crystal  space group  functional  shear modulus G [GPa]  E-modulus [GPa]
NiIr2Sn3  Cmmm  r2SCAN meta-GGA  73  189
Cu2CdSiS4  I-42m  r2SCAN meta-GGA  31  83
La3Zr4Ti2N9  C2/m  DFT (PBEsol)  139  342
Al2VS4  Pnma  r2SCAN+rVV10  47  118